{"formula": "CrFePt6", "sg": "Pmma", "case": "2 + 2 superlattice", "xc": "PBEsol", "mean distance from Fe to its 12 nearest neighbours [Å]": 2.726}